Calculated properties

Q: What does DD-PBE0 give for vacant O site in amorphous InGaZnO4 (remark: a learned potential made the glass; not checked against measurements)?
A: The σ of the lowest one-hop vacancy barrier over sites, charge +2 is 0.28 eV.

Q: What does r2SCAN on r2SCAN+rVV10 geometries give for the reaction Si-O + H2O → Si-OH + H-O of one molecule with one Si-O bond in a-SiO2 (normal density, bond-switching model) (a single 1.64 Å bond, picked for its low product energy, between the attacked Si (bound to 4 O) and the leaving O (bound to 2 Si, bond angle 143°)) (remark: barely checked against measurements; the glass is a bond-switching model; probably about 0.2 eV too low, to judge by coupled cluster on molecules)?
A: The transition-state energy relative to the gas-phase molecule and pristine glass is 0.88 eV and the ΔE‡ relative to the molecule's lowest minimum beside the bond is 1.03 eV.